Computed values

According to r2SCAN, MgZn2STe2 in Imm2 has a total (electronic + ionic) dielectric constant of 9.